Calculated properties

Compound & Symmetry & Method & Bulk modulus K [GPa] \\
\hline
Ge$_{3}$Nb & Pm$\bar{3}$n & PET-OMat-S (machine-learned potential) & 113 \\